Computed values

Formula; Symmetry; Method; Remark; Heat of formation [eV/atom]
AlAg6In; P4/mmm; PET-MAD-S 1.6 (machine-learned potential); -; -0.02
TaVMoP3; Cm; LDA; doubtful: it includes the strain energy of another functional's geometry; -0.87
Ga2LaSb; P4/mmm; HSE06; -; -0.64
GaAl3P2Sb2; Pm; LDA; -; -0.33
Mo3Ru4Nb2; P-3m1; HSE06; doubtful: it includes the strain energy of another functional's geometry; -0.02
Ni7Ru; Fm-3m; OFR2; doubtful: it includes the strain energy of another functional's geometry; 0.09
MgZr2Sc; I-4m2; optPBE-vdW; -; 0.04
IrBiP; P21/c; PET-OMat-S (machine-learned potential); -; -0.37